First-principles data

* Pca2_1 HfO₂ (111) slab in vacuum (5 cation layers), c-axis polarization, 6 H₂O added to each side of the slab, in-plane cell area 45 Å²: r2SCAN+rVV10 (remark: not checked against measurements; includes the effect of the field from its faces' net charge) surface excess energy per unit area relative to the parent crystal and gaseous H₂O at 0 K, averaged over both sides -0.673 J/m², energy with respect to the bulk monoclinic (P21/c) phase and isolated H₂O at 0 K -143.8 meV per cation
* aqueous conversion of [Fe(OH)(H2O)5]⁺ (octahedral, quintet) to [Fe(OH)(H2O)4]⁺ (trigonal bipyramidal, quintet), mass-balanced with liquid-phase water: r2SCAN-D4/SMD//B3LYP-D4 with no outer waters (remark: not checked against measurements) change in standard Gibbs free energy at 25 °C 2.6 kJ/mol
* an isolated pair of neutral K and Sb atoms, lowest electronic state found, classical scattering by the repulsive part of the potential, by centre-of-mass energy: scalar-relativistic PBE0 (remark: not checked against measurements) momentum-transfer cross section at 100 eV 4.78 Å², momentum-transfer cross section at 300 eV 2.81 Å², momentum-transfer cross section at 1000 eV 1.42 Å², momentum-transfer cross section at 3000 eV 0.699 Å²
* amorphous SiO2 with 4.1 OH per nm², bis(ethylcyclopentadienyl)ruthenium adsorbed on a full inhibitor layer of pivalic acid (bound by tBuCOOH + OH* → C5H9O2* + H2O; 2.8 per nm²), 1.45 nm² cell: transition-state theory on ωB97M-V//r2SCAN+rVV10 (remark: not checked against measurements; one patch of a glass that a learned potential made; the slab has a lower form; with estimated vibrations) activation energy of non-dissociative desorption at 250 °C (Arrhenius) 0.70 eV, log10 k_des (k_des in s⁻¹) for desorption of the intact molecule at 150 °C 9.9, log10 k_des (k_des in s⁻¹) for desorption of the intact molecule at 250 °C 11.5, log10 k_des (k_des in s⁻¹) for desorption of the intact molecule at 350 °C 12.6